DFT results

Q: What does HSE06 hybrid DFT give for ScZrRh6 (space group P4/mmm)?
A: The DOS within ~0.2 eV of EF is 0.631 states/eV per atom.

Task: estimate the DFT-LDA result for Si3Ge2Sn (space group #156).
Answer: DOS within ~0.2 eV of EF 0.067 states/eV per atom